Computed values

| formula | space group | case | functional | remark | E$_{form}$ [eV] |
|---|---|---|---|---|---|
| Ca$_2$Si$_3$Zn$_6$ | P31m, #157 | neutral vacant zinc site (VZn) (4-fold site), pure-element reservoirs, 33-atom supercell | DFT (LDA) | doubtful: it includes the strain energy of another functional's geometry | 1.44 |
| Cu$_2$HfSc$_3$ | P4/mmm, #123 | neutral vacant scandium site (VSc) (8-fold site), pure-element reservoirs, 24-atom supercell | hybrid DFT (HSE06) | doubtful: it includes the strain energy of another functional's geometry | 2.46 |